Simulation summary

ScPb$_2$TaO$_6$ (Pmm2, #25) by MACE-MPA-0+D3(BJ) (machine-learned potential) -> formation energy -2.56 eV per atom
Cd$_2$Zn$_2$STe$_3$ (Pm, #6) by PET-OMAD-S (machine-learned potential) -> formation energy -0.39 eV per atom
rock-salt aluminum nitride by LDA -> formation energy -1.68 eV per atom; vs experiment: AlN (hexagonal, P63mc): formation enthalpy = -318 kJ/mol, or -1.65 eV/atom (298.15 K)
ZnPbSe$_2$ (P4mm, #99) by SCAN (remark: doubtful: it includes the strain energy of another functional's geometry) -> formation energy -0.31 eV per atom
ordered RuGe$_{0.25}$Si$_{0.75}$ (R3, #146) by SCAN (remark: doubtful: it includes the strain energy of another functional's geometry) -> formation energy -0.58 eV per atom
Na$_6$CSe (P$\bar{6}$m2, #187) by AM05 (remark: doubtful: it includes the strain energy of another functional's geometry) -> formation energy 0.19 eV per atom
TaSiC$_2$ (P3m1, #156) by PET-MAD-S 1.6 (machine-learned potential) -> formation energy -0.13 eV per atom
ordered MoS$_{1.5}$Te$_{0.5}$ (P3m1, #156) by MACE-MPA-0 (machine-learned potential) (remark: doubtful: it includes the strain energy of another functional's geometry) -> formation energy -0.64 eV per atom
PbZnS$_2$ (I4/mcm, #140) by PET-OMAD-S (machine-learned potential) -> formation energy -0.55 eV per atom
CoAl7 (P-6m2) by PET-OMat-S (machine-learned potential) -> formation energy -0.05 eV per atom
Hf$_3$Mo$_3$CN$_5$ (P3m1, #156) by LDA (remark: doubtful: it includes the strain energy of another functional's geometry) -> formation energy -1.17 eV per atom
NiAgCu2 (P2) by MACE-MPA-0 (machine-learned potential) -> formation energy 0.15 eV per atom
VW2MoSe8 (P3m1) by PBE+D3(BJ) -> formation energy -0.62 eV per atom
Mo$_2$FeGe$_2$ (Pnnm, #58) by PBE -> formation energy 0.09 eV per atom
CsMnI3 (P63/mmc) by PBE -> formation energy -1.04 eV per atom
LiAgV$_2$O$_4$ (P2/m, #10) by PBE -> formation energy -1.75 eV per atom
Cd$_8$S$_2$Se$_3$Te$_3$ (Pm, #6) by PBE -> formation energy -0.54 eV per atom
zinc tetraphosphide (P2$_1$/c, #14) by LDA -> formation energy -0.12 eV per atom
ScSn$_2$BiO$_6$ (P4/mmm, #123) by MACE-MPA-0 (machine-learned potential) -> formation energy -1.61 eV per atom
nickel arsenide (Cmc2$_1$, #36) by r²SCAN (remark: doubtful: it includes the strain energy of another functional's geometry) -> formation energy -0.31 eV per atom; vs experiment: NiAs (hexagonal, P63/mmc): formation enthalpy = -72 kJ/mol, or -0.373 eV/atom (298 K)
Pb$_2$CdH$_6$ (I4/mmm, #139) by r²SCAN -> formation energy 0.42 eV per atom
PbFe$_2$ZrO$_6$ (R3, #146) by LDA (remark: doubtful: it includes the strain energy of another functional's geometry) -> formation energy -2.11 eV per atom
In3AlP3As (P3m1) by PBEsol -> formation energy -0.26 eV per atom
ScTaTi$_4$ (F$\bar{4}$3m, #216) by PBEsol (remark: doubtful: it includes the strain energy of another functional's geometry) -> formation energy 0.28 eV per atom
baddeleyite-type NbNO (P21/c) by SevenNet-l3i5+D3(BJ) (machine-learned potential) -> formation energy -1.70 eV per atom
PdCuIn (P3m1) by LDA (remark: doubtful: it includes the strain energy of another functional's geometry) -> formation energy -0.18 eV per atom
VW$_2$N$_3$ (R32, #155), ordered R32 structure with 42% unlike-atom pairs by r²SCAN (remark: doubtful: it includes the strain energy of another functional's geometry) -> formation energy -0.64 eV per atom
In$_5$GaSb$_6$ (Cm, #8) by PET-MAD-S 1.6 (machine-learned potential) -> formation energy -0.23 eV per atom
Ba$_2$FeTl$_2$O$_6$ (I4/mmm, #139) by PBE+U -> formation energy -1.89 eV per atom
Na$_2$ScCoF$_7$ (C2/m, #12) by PBE+U -> formation energy -3.31 eV per atom
K$_3$NbO$_8$ (I$\bar{4}$2m, #121) by r²SCAN+D3(BJ) (remark: doubtful: it includes the strain energy of another functional's geometry) -> formation energy -1.57 eV per atom
ScInN2 (R-3m) by rev-vdW-DF2 (remark: doubtful: it includes the strain energy of another functional's geometry) -> formation energy -0.96 eV per atom